When PtAg₃ (space group #221) is calculated with r2SCAN + Boltzmann transport (remark: this method missed its lab check), the EMFP at 295 K (ρλ product / phonon-limited resistivity) is 40.7 nm and the electronic mean free path at 295 K, weighted by contribution to the current is 43.9 nm. When an O atom (bonded to 3 In; 3.11 Å from the defect) at an O vacancy holding two H (charge +2; as one H on metal and a hydroxyl; the missing O was bonded to 3 In and 1 Zn; nearest metals In at 1.9 Å, In at 2.3 Å, Zn at 2.6 Å, In at 2.8 Å and In at 3.4 Å) in amorphous In-Ga-Zn oxide (In:Ga:Zn = 10:1:1) is calculated with r2SCAN meta-GGA (remark: such values missed their lab check; a learned potential made the glass), the electric quadrupole coupling constant C_Q of the O-17 nucleus is -3.59 MHz and the asymmetry parameter η of the electric field gradient tensor is 0.18. We ran r2SCAN with HSE06 band edges on tungsten at the lead position (W_Pb) in tetragonal perovskite PbTiO₃ (remark: spin-orbit coupling matters here, and is left out; less sure for a partly filled d or f shell; the host's gap is unsure) and found that its charge-state transition level (4+/3+) referenced to the VBM is 1.00 eV, its charge-state transition level (4+/3+) under the CBM is 2.06 eV, its charge-state transition level (3+/2+) referenced to the VBM is 2.00 eV and its charge-state transition level (3+/2+) under the CBM is 1.05 eV. We ran rev-vdW-DF2//r2SCAN+rVV10 on the etch step CH3F(g) → CH3 (on 1 O) + F (on 1 Ir) (CH3F breaking its C-F bond) on clean IrO₂(110) slab (1.20 nm² supercell) (remark: not checked against measurements) and found that its adsorption energy of the reactant in the initial state, negative when bound is -0.89 eV and its reaction energy relative to the separated reactants is -2.17 eV. We ran r2SCAN+rVV10 on vacancy-compensated, anion-doped Pca2₁ ZrO₂ with N on 6.25% of anion sites and 3.12% of O sites empty (fully relaxed Zr₃₂O₅₈N₄ supercell) (remark: not checked against measurements; the polar phase is strongly distorted; a more distorted form of the stress-free polar phase is lower) and found that its polycrystalline bulk modulus in the Hill approximation is 219 GPa and its shear modulus (Voigt–Reuss–Hill average) is 97 GPa. When a C atom (in C5H9N2, which has no bond to the surface; bonded to 3 H and N; C-N 1.46 Å) of reacted 1,3-dimethylimidazol-2-ylidene (turned into C5H9N2 (with H from the slab, with no bond to the surface)) on Si(100)-(2×1), with one OH and one H on each dimer, and every OH on the same side of the row (coverage 0.85 per nm²) is calculated with r2SCAN+rVV10 (remark: other products may be lower), the bonded C–H distance is 1.09 angstrom and the z coordinate relative to the highest non-hydrogen atom of the slab without adsorbate is 1.1 angstrom. We ran r2SCAN-D4//ωB97X-D3(BJ) on MoO₂Cl₂ + SiH(CH₃)₃ → MoH(O)₂Cl + SiCl(CH₃)₃ (gas-phase ligand exchange) (remark: not checked against measurements) and found that its enthalpy of the singlet transition state relative to the separated reactants at 298 K is 75.6 kJ/mol. When interstitial C at the interfaces of SiO₂ with both polar surfaces of 4H-SiC (interface 1 of 4H-SiC(0001) (Si face) with SiO₂, 6.8 Å into the 4H-SiC, 1 C + 2 Si neighbours bonded for q = +2, 1 C + 3 Si for q = -2) is calculated with HSE06 hybrid DFT (remark: one site in one model; this method missed its lab check), the optical charge-transition level from charge +1 to 0, relative to the 4H-SiC VBM is 2.24 eV, the Franck-Condon relaxation energy in charge state 0 after the vertical transition from +1 is 0.54 eV, the optical charge-transition level from charge 0 to +1, relative to the 4H-SiC VBM is 1.18 eV, the Franck-Condon relaxation energy in charge state +1 after the vertical transition from 0 is 0.52 eV and the ΔQ between the relaxed geometries of charge states +1 and 0 is 1.4 amu^½ Å. When Cd on Zn's site in ZnInGaO4 (space group R3m) is calculated with HSE06 hybrid DFT (remark: this charge state isn't settled), the nearest-neighbour distance d_NN of Cd (neighbour: O), charge +1 is 2.09 angstrom, the displacement of Cd from the lattice site in charge state +1 is 0.06 angstrom, the nearest-neighbour distance d_NN of Cd (neighbour: O), charge 0 is 2.11 angstrom and the displacement of Cd from the lattice site in charge state 0 is 0.01 angstrom. When inward nitrogen diffusion at TiSi₂(111) (C54 phase, Si-terminated) (axes a < b < c, the most weakly bound atom of an adsorbed layer of 4.4 N atoms/nm² (3 per cell), with the others left on the surface, from its most stable site on the surface to that up to 2.15 Å deep) is calculated with BEEF-vdW on rescaled rev-vdW-DF2 geometries (remark: not checked against measurements; the clean surface is partly reconstructed), the overall activation energy (no ZPE) is 1.56 eV. We ran ωB97M-V//r2SCAN+rVV10 on the reaction O-H* + MoO2Cl2 → O-MoO2Cl* + HCl at a full inhibitor layer of CF3C2H4SH (bound by CF3C2H4SH + OH* → C3H4SF3* + H2O; 2.7 per nm²) on OH-terminated amorphous Al₂O₃ (7.2 OH nm⁻²) (surface cell area 1.11 nm²) (remark: not checked against measurements; an unconfirmed saddle; one patch of a glass that a learned potential made; the slab has a lower form) and found that its transition-state energy relative to the separated reactants is -0.01 eV and its E_a from the adsorbed state is 1.34 eV. We ran DFT (PBEsol) on a single B adatom on Ir(111) (remark: the same calculation in r2SCAN+rVV10 missed its lab check on barriers) and found that its lowest hopping diffusion barrier is 0.609 eV. When the model's only O atom bonded to two Hf and two In in the amorphous HfO2 in a stack of amorphous HfO₂ film on amorphous In₃GaZn₂O₈ is calculated with PBEsol on HSE06 geometries (remark: atoms' shifts narrowly missed their lab check; one small model of the interface; includes this model's interface dipole), the initial-state XPS shift of the O 1s line relative to its mean position within the amorphous In₃GaZn₂O₈ is 0.26 eV. We ran r2SCAN+rVV10 on the reaction 1/2 I2(g) → I(surface) on I adsorbed on clean Cu(111), coverage 13.7 nm⁻² (0.66 nm² supercell) (remark: this method missed its lab check; a rebuilt layer, which a real surface needn't reach; r2SCAN+rVV10's magnetism here may be an artefact) and found that its cumulative average reaction energy up to this coverage, starting from zero is -1.11 eV and its average ΔE of reaction over the coverage range from 9.1 per nm² to the present coverage is -0.66 eV. When an O atom (bonded to 3 Ga; 2.81 Å from the defect) at interstitial H (charge -1; as H on metal; nearest metals Ga at 1.6 Å, Ga at 2.9 Å, Ga at 3.1 Å, In at 3.2 Å and In at 3.2 Å) in amorphous In-Ga-Zn oxide (In:Ga:Zn = 1:4:1) is calculated with HSE06 on r2SCAN geometries (remark: such values missed their lab check; a learned potential made the glass; usually not the lowest form at this charge; includes a lasting rearrangement of the glass; the sign means little, as η is near 1), the electric quadrupole coupling constant C_Q of the O-17 nucleus is 5.21 MHz. When Al₂Y (space group #227) (Y-rich by 0.2 at.%) is calculated with r2SCAN + transition-state theory with r2SCAN vibrations (remark: this method missed its lab check on diffusion in compounds; a lower path may exist), the diffusion activation energy Q at 300 °C for net transport of entire formula units (not tracer diffusion) is 2.04 eV, the lg(D/(cm²/s)) for net, non-tracer transport of entire formula units, T = 100 °C is -31.9, the lg(D/(cm²/s)) for net, non-tracer transport of entire formula units, T = 300 °C is -22.3, the lg(D/(cm²/s)) for net, non-tracer transport of entire formula units, T = 400 °C is -19.6, the pre-exponential term in the Arrhenius fit of the net-transport diffusivity of entire formula units (not a tracer diffusivity) is 5e-05 cm²/s and the formula-unit diffusion activation volume for net mass transport, not tracer diffusion is 0.72 atomic volumes. When dicobalt hexacarbonyl tert-butylacetylene adsorbed on bare Co(0001) (coverage 0.68 per nm², intact) is calculated with r2SCAN+rVV10 (remark: this method missed its lab check), the adsorption energy (negative if bound) is -4.58 eV. We ran optB88-vdW//r2SCAN+rVV10 on the reaction Hf(NMe2)4 → C8H23HfN4* + H* (by C-H scission; Hf(NMe2)4 = tetrakis(dimethylamido)hafnium) at a full inhibitor layer of 1,2,4-triazole (bound by triazole → C2H3N3*; 3.8 per nm²) on clean Ru(0001) (surface cell area 1.57 nm²) (remark: not checked against measurements) and found that its transition-state energy relative to the separated reactants is -0.38 eV, its E_a from the adsorbed state is 0.66 eV, its transition-state energy difference between the inhibited and uninhibited surfaces (inhibited − uninhibited, each at its best site) is 2.34 eV and its final-state energy with products adsorbed, relative to reactants at infinite separation is -0.60 eV. We ran r2SCAN with HSE06 band edges on Sr on Si's site in 3C-SiC (space group F-43m) and found that its charge-state transition level (2+/+) referenced to the VBM is 0.65 eV, its charge-state transition level (2+/+) under the CBM is 1.57 eV, its charge-state transition level (+/0) referenced to the VBM is 1.15 eV, its charge-state transition level (+/0) under the CBM is 1.07 eV, its charge-state transition level (0/-) referenced to the VBM is 1.69 eV and its charge-state transition level (0/-) under the CBM is 0.53 eV. We ran r2SCAN meta-GGA on Cl on O's site in amorphous In-Ga-Zn oxide (In:Ga:Zn = 1:3:6) (mean over sites) (remark: a learned potential made the glass; not checked against measurements) and found that its ΔE for filling V_O with ½Cl₂ (q = 0 → +1, E_F = E_CBM, negative if favorable) is -2.20 eV and its ΔE for filling V_O with ½Cl₂ (q = +2 → +1, E_F = E_CBM, negative if favorable) is -2.29 eV. We ran DFT-LDA on bismuth-doped HfO₂, antipolar orthorhombic phase (Pbca), 6.25% of cation sites doped, 1.56% of oxygen sites vacant as compensation (fully relaxed, single Hf₃₀Bi₂O₆₃ SQS) (remark: not checked against measurements) and found that its energy difference from the polar Pca2_1 phase, E − E(Pca2_1) is -12.6 meV per formula unit. When the gas-phase abstraction TaF5 + CH3 → TaF4 + CH3F is calculated with transition-state theory with Eckart tunneling on PW6B95-D3(BJ)//ωB97X-D3(BJ) (remark: not checked against measurements; strong spin-orbit coupling is left out), the log10 of the high-pressure-limit rate constant (cm³ molecule⁻¹ s⁻¹) at 100 °C is -29.9, the log10 of the high-pressure-limit rate constant (cm³ molecule⁻¹ s⁻¹) at 200 °C is -26.2, the log10 of the high-pressure-limit rate constant (cm³ molecule⁻¹ s⁻¹) at 300 °C is -23.7 and the log10 of the high-pressure-limit rate constant (cm³ molecule⁻¹ s⁻¹) at 400 °C is -22.0. We ran transition-state theory on rev-vdW-DF2//r2SCAN+rVV10 (no better than guessing on published processes) on the initial uptake of SiH4 with no inhibitor on Si(110), with one H on each top Si atom versus amorphous SiO2 with 4.1 OH per nm² (precursor pressure of 10 Pa) (remark: this method missed its lab check on sticking probabilities; first steps on ideal surfaces, not a film's selectivity; one patch of a glass that a learned potential made; the slab has a lower form; this approach missed its lab check on selectivity; uptake on H-terminated Si(110) may be too low) and found that its log10 of the uptake rate on H-terminated Si(110) over that on SiO2 (400 °C) is -7.9, its log10 of the uptake rate on H-terminated Si(110) over that on SiO2 (500 °C) is -6.6 and its log10 of the uptake rate on H-terminated Si(110) over that on SiO2 (600 °C) is -5.7. We ran r2SCAN meta-GGA on an In atom (bonded to 5 O; 2.25 Å from the defect) at an O vacancy holding one H (charge +1; as H on metal; the missing O was bonded to 3 In; nearest metals In at 2.0 Å, In at 2.2 Å, In at 2.2 Å, Ga at 3.0 Å and Zn at 3.1 Å) in In-Ga-Zn oxide (amorphous, 4:2:3 metal atomic ratio) (remark: such values missed their lab check, which had only other elements; a learned potential made the glass) and found that its quadrupole coupling constant C_Q of ¹¹⁵In is 217 MHz and its asymmetry parameter η of the electric field gradient tensor is 0.32.